amorphous Ga-Zn oxide (Ga:Zn = 1:2), Ga atom (bonded to 4 O; 2.53 Å from the defect) at interstitial H (charge -1; as a hydroxyl; nearest metals Ga at 2.4 Å, Ga at 2.5 Å, Zn at 2.8 Å, Ga at 2.8 Å and Zn at 3.3 Å) | HSE06 on r2SCAN geometries (remark: such values missed their lab check; a learned potential made the glass; it may ionize in a larger cell; metals trap two of the electrons, and in HSE06 such forms are almost never as stable as charge +1; includes a lasting rearrangement of the glass) | quadrupole coupling C_Q of ⁷¹Ga: -19.9 MHz
theta-aluminium oxide [C2/m], F(O)–Hᵢ center, charge +1, spin 1/2, on the O site with 3 Al at a mean 1.83 Å, about C1 symmetry, nucleus: O with 4 Al at 1.82 to 2.02 Å, 2.3 Å from the atom with the most spin | HSE (remark: this charge is never the stable one) | principal ¹⁷O hyperfine value (smallest in size): -12.5 MHz | principal ¹⁷O hyperfine value (middle in size): -12.6 MHz | principal ¹⁷O hyperfine value (largest in size): -24.2 MHz | core-polarization part of the isotropic ¹⁷O hyperfine coupling: 2.61 MHz
alpha-quartz silicon(IV) oxide [P3₂21], S(O)–Zr(Si) center, total magnetization (μB): 0 for q = +2, 1 for q = +1, metastable minimum for q = +1 | DD-r2SCAN (remark: it has rearranged away from the named sites; a lower electronic state was found; such values missed their lab check) | vertical emission energy if radiative (electron capture at charge +2): 3.55 eV | vertical photoionization energy (hole release from charge +2): 7.03 eV
zincblende boron nitride, O(N)–S(N) center, charge 0, Cs symmetry, atom: the defect's O, with 3 B as neighbours | RPBE at r2SCAN's lattice | single-atom (Einstein) wavenumber (stiffest axis, with all other atoms held): 805 cm-1
amorphous InGaZnO4 of low density (5.24 g/cm³), O atom (bonded to 2 Ga and 1 Zn; to 2 Ga and 2 Zn without the defect; 3.95 Å from the defect) at interstitial H (charge +1; as a hydroxyl; nearest metals Zn at 2.5 Å, Zn at 2.6 Å, Ga at 3.3 Å, Zn at 3.4 Å and In at 3.4 Å) | HSE06 on r2SCAN geometries (remark: such values missed their lab check; a learned potential made the glass; includes a lasting rearrangement of the glass) | quadrupole coupling C_Q of ¹⁷O: 4.55 MHz
gas-phase protonolysis WO₂Cl₂ + CH₃C(O)OH → WO₂(CH₃C(O)O)Cl + HCl | CCSD(T)//ωB97X-D3(BJ) (remark: the same calculation in ωB97M-V missed its lab check on activation energies; a lower saddle may exist; its basis overbinds saddles with such heavy atoms, so the barrier is probably too low) | activation enthalpy at 298 K (from separated reactants, singlet path): 19.5 kJ/mol
gas-phase dissociative ionization e⁻ + Hf(NMe2)(OMe) → Hf(OMe) + NMe2⁺ (rearranged) + 2 e⁻ | r2SCAN-D4//ωB97X-D3(BJ) (remark: not checked against measurements) | thermochemical threshold energy at 0 K: 9.57 eV
cobalt metal [Fm3̄m], close-packed A-step edge (square microfacet) on the (111) face, non-reconstructed (335) vicinal slab, 1 ML step height, 7.8 Å terrace width | GGA-PBEsol (remark: such dipoles came out smaller than the few measured ones) | step dipole moment per period (positive if it lowers the work function): 0.223 D
In-Ga-Zn oxide (amorphous, 1:2:1 metal atomic ratio), Zn atom (bonded to 4 O; 2.97 Å from the defect) at an O vacancy holding one H (charge -1; as H on metal; the missing O was bonded to 1 In and 2 Ga; nearest metals Ga at 1.9 Å, Ga at 1.9 Å, Zn at 3.0 Å, Ga at 3.1 Å and Ga at 3.2 Å) | LAK on r2SCAN geometries (remark: such values missed their lab check; a learned potential made the glass; it may ionize in a larger cell; metals trap two of the electrons, and in HSE06 such forms are almost never as stable as charge +1; includes a lasting rearrangement of the glass) | quadrupole coupling C_Q of ⁶⁷Zn: -27.7 MHz
gaseous GeOBr, name: bromooxogermanium | G0W0@ωB97X-D3(BJ)//ωB97X-D3(BJ) (remark: not checked against measurements) | binding energy of occupied level 7 (counted from the highest, with levels of like energy grouped): 12.4 eV | binding energy of occupied level 8 (counted from the highest, with levels of like energy grouped): 13.6 eV | binding energy of occupied level 9 (counted from the highest, with levels of like energy grouped): 16.2 eV | binding energy of occupied level 10 (counted from the highest, with levels of like energy grouped): 16.9 eV | binding energy of occupied level 11 (counted from the highest, with levels of like energy grouped): 24.7 eV | binding energy of occupied level 12 (counted from the highest, with levels of like energy grouped): 28.0 eV
cristobalite-like GeSe2 [I-42d], Te on Se's site | r2SCAN+rVV10 with HSE06 band edges (remark: may be too deep; such peaks were too low in GaN) | emission peak if radiative (hole capture at charge -2): 1.25 eV
CH2C(C)CH2 adsorbed on Al-terminated Ni2Al3(10-11) | optB88-vdW//rev-vdW-DF2 (remark: the same calculation in rev-vdW-DF2 missed its lab check) | formation energy (against CH4(g) and H2(g)): 3.28 eV
K substituting for Mo in amorphous MoN, arithmetic mean over sites | PBEsol on r2SCAN geometries (remark: not checked against measurements; a learned potential made the glass) | substitution energy (against bulk K and bulk Mo): 3.19 eV
reaction Ta(NH3)Cp(CO)3* → TaCp(CO)3* + NH3* on N-terminated ε-TaN(10-11) | RPBE//rev-vdW-DF2 (remark: this method puts whole depositions too far uphill) | reaction energy (each species adsorbed separately): -2.06 eV
shorted metal-ferroelectric-metal structure of Pca2_1 ZrO₂(001) with W(110) as top and bottom electrodes, 10 cation layers thick, bcc W strained to match the film, single domain with abrupt interfaces, polarization relative to cubic fluorite | HSE06 band edges on the r2SCAN+rVV10 line-up (remark: this method missed its lab check) | electron barrier (interface that the polarization points away from): 2.02 eV | electron barrier (interface that the polarization points toward): 2.32 eV | hole barrier (interface that the polarization points away from): 3.52 eV | hole barrier (interface that the polarization points toward): 3.23 eV
a bilayer of SnSSe (Se-Sn-S from the bottom) on GaSe in AbbA CbA stacking, sites lettered from the bottom, anions in capitals, strained to a common lattice | HSE06 on r2SCAN+rVV10 geometries (remark: not checked against measurements) | calculated band gap: 1.34 eV